hexagonal Ti6BSe2 (P-62m) / DFT-r2SCAN / states at the Fermi level: 0.77 per eV per atom
Sr2IrIn3 (P63/mmc) / DFT-r2SCAN / volume: 25 Å³ per atom